amorphous InGaZnO4 of low density (4.75 g/cm³), In atom (bonded to 5 O; 2.56 Å from the defect) at interstitial H (charge +1; as a hydroxyl; nearest metals In at 2.6 Å, In at 2.6 Å, In at 3.0 Å, Ga at 3.0 Å and Zn at 3.3 Å) by r²SCAN (remark: such values missed their lab check, which had only other elements; a learned potential made the glass; the sign means little, as η is near 1) => ¹¹⁵In nuclear quadrupole coupling constant (C_Q) 233 MHz, η_Q 0.96